compound; case; functional; result
otherwise Cl-saturated Si(001)(2×1); reaction Si2H6(g) → SiH3* + SiH3* (dissociative adsorption) at the two atoms of one dimer (bare Si and bare Si), surface cell area 2.36 nm²; r2SCAN+rVV10; "ZPE contribution to the surface reaction barrier Ea, referenced to the adsorbed reactant 0.03 eV; ZPE correction to the transition state energy, referenced to the separated reactants 0.04 eV; change in zero-point energy on adsorption, before reaction 0.02 eV; ZPE correction to the reaction energy, separated reactants → product 0.08 eV"
α-cristobalite SiO2(101) with 4.9 single silanols per nm²; etch step (*NH)SiF3 + H2O(g) → *NH2 + SiF3(OH)(g) (H2O breaking the last Si-N back bond), 1.63 nm² cell; r2SCAN+rVV10; "zero-point contribution to the activation barrier measured from the adsorbed reactant -0.07 eV; zero-point energy correction to the TS energy with respect to the isolated reactants 0.02 eV; change in zero-point energy upon adsorption, before reaction 0.09 eV; ΔE_ZPE (separated reactants → separated products) 0.04 eV"